Simulation summary

cyclo[CH(O)CHCH2CH2CHCH] adsorbed on Rh(100) | rev-vdW-DF2 | net Bader charge of the adsorbate -0.56 e | change in work function due to adsorption of one adsorbate per 1.16 nm² -0.77 eV | highest harmonic vibrational frequency of the adsorbate 3027 cm-1
CH2OH on the (0001) surface of ruthenium precovered with 2.0 CH2CHCHCH2 species per nm², cell cross-section 1.02 nm^2 | rev-vdW-DF2 | net Bader charge of the adsorbate -0.34 e | adsorption-induced work function shift Δφ -0.21 eV | highest harmonic vibrational frequency of the adsorbate 3431 cm-1